According to r²SCAN with HSE06 band edges, N on Sn's site in spinel Sn3N4 (Fd-3m) (site 8a at 0.12 0.12 0.12, in equilibrium with the phases into which the crystal would decompose) (remark: further charges may be stable) has a formation energy (E_F = E_g/2) of 5.09 eV.